Simulation summary

Within PET-OMAD-S+D3(BJ) (machine-learned potential), C4H3Cl2NS in P21/c (at 6 GPa) is found to have a softest optical mode frequency at q = 0 (negative if unstable) of 40.37 cm⁻¹.
Ga3InSb2As2 in P3m1 was studied in PBEsol+D3, where its softest optical mode frequency at q = 0 (negative if unstable) equals 26.69 cm⁻¹.
Within PBEsol, MgAu2Ga in Fm-3m is found to have a softest optical mode frequency at q = 0 (negative if unstable) of 71.37 cm⁻¹.
Within PET-OMAD-S (machine-learned potential), Zn2STe in R3m is found to have a softest optical mode frequency at q = 0 (negative if unstable) of 49.59 cm⁻¹.
Within PET-MAD-S 1.6 (machine-learned potential), CuRbSe in P63/mmc is found to have a softest optical mode frequency at q = 0 (negative if unstable) of 49.37 cm⁻¹.
CdHg3MgTe5 in R3m was studied in MACE-MPA-0+D3(BJ) (machine-learned potential), where its softest optical mode frequency at q = 0 (negative if unstable) equals 17.03 cm⁻¹.
Within MACE-MPA-0 (machine-learned potential), Al2Fe5V in R-3m is found to have a softest optical mode frequency at q = 0 (negative if unstable) of 160.6 cm⁻¹.
Al6Ni4PtIr in I4mm was studied in PBEsol, where its softest optical mode frequency at q = 0 (negative if unstable) equals 96.10 cm⁻¹.
Sn4InPd in P4/mmm was studied in LDA, where its softest optical mode frequency at q = 0 (negative if unstable) equals 43.22 cm⁻¹.
Within PET-OMat-S (machine-learned potential), SnCd3STe3 in P3m1 is found to have a softest optical mode frequency at q = 0 (negative if unstable) of 23.85 cm⁻¹.
Within MACE-MPA-0 (machine-learned potential), Nb3Ru5Cu4 in Pmmm is found to have a softest optical mode frequency at q = 0 (negative if unstable) of 89.42 cm⁻¹.
Al4CoRu2 in P4/mmm was studied in MACE-MPA-0 (machine-learned potential), where its softest optical mode frequency at q = 0 (negative if unstable) equals 105.6 cm⁻¹.